Computed values

Ta3MoW2C3 (P3m1, trigonal) by WC (remark: doubtful: it includes the strain energy of another functional's geometry) → ΔH_f -0.41 eV/atom
Mg4CuPdGe2 (P-6m2) by PET-OMat-S (machine-learned potential) → ΔH_f -0.24 eV/atom
USb (Pm-3m) by MS0 → ΔH_f 0.01 eV/atom; vs experimental value: USb (Fm-3m): formation enthalpy = -138.5 kJ/mol, or -0.7177 eV/atom (298.15 K, direct reaction calorimetry)
Ti3Ru2NiGa2Al (Amm2, orthorhombic) by SevenNet-0 (machine-learned potential) → ΔH_f -0.65 eV/atom
ZrIr7 (Fm-3m, cubic) by MS2 (remark: doubtful: it includes the strain energy of another functional's geometry) → ΔH_f -0.33 eV/atom
Mg4Au3Ga (R-3m) by DFT-LDA (remark: doubtful: it includes the strain energy of another functional's geometry) → ΔH_f -0.53 eV/atom
Rh2Cu3 (R-3m, rhombohedral) by HSE06 hybrid DFT → ΔH_f 0.04 eV/atom
HgSnGePAs (Pm) by PET-MAD-S 1.6 (machine-learned potential) → ΔH_f 0.00 eV/atom
Pb2Mg2SnSe5 (R3m) by DFT (PBEsol) → ΔH_f -0.77 eV/atom
NiAg2In3 (P3m1) by RPA@r²SCAN → ΔH_f 0.13 eV/atom
Co2Au2CuSb (P-6m2) by AM05 (remark: doubtful: it includes the strain energy of another functional's geometry) → ΔH_f 0.20 eV/atom
In3Al2Ga2P2As5 (Cm, monoclinic) by r2SCAN meta-GGA → ΔH_f -0.47 eV/atom
V7Si (I4/mmm, tetragonal) by DFT-LDA → ΔH_f -0.18 eV/atom
Zn2GaPN4 (I-4) by MACE-MPA-0 (machine-learned potential) → ΔH_f -0.46 eV/atom
TiBrI2 (Ama2) by rVV10 (remark: doubtful) → ΔH_f -1.27 eV/atom
Ir2Pt7 (P-31m, trigonal) by HSE06 hybrid DFT → ΔH_f 0.06 eV/atom
NbV2Ge2Si4 (Fmm2) by HSE06 hybrid DFT → ΔH_f -0.33 eV/atom
Ca2PdAu3Ga2 (P3m1, trigonal) by MACE-MPA-0 (machine-learned potential) → ΔH_f -0.66 eV/atom
Cd5Zn2Se3Te4 (R3m, rhombohedral) by PET-OMAD-S (machine-learned potential) → ΔH_f -0.46 eV/atom
AgRbSn2O3 (R-3m, rhombohedral) by rSCAN (remark: doubtful: it includes the strain energy of another functional's geometry) → ΔH_f -1.09 eV/atom
NbMoW2Ru4Co8 (I4mm) by OFR2 (remark: doubtful: it includes the strain energy of another functional's geometry) → ΔH_f -0.03 eV/atom
TiMo2SSe5 (P3m1, trigonal) by rev-vdW-DF2 → ΔH_f -0.72 eV/atom
Cr6PdGa (Pm-3, cubic) by TM → ΔH_f 0.10 eV/atom
Li2Ga2S3Te (C2, monoclinic) by DFT (PBEsol) → ΔH_f -0.91 eV/atom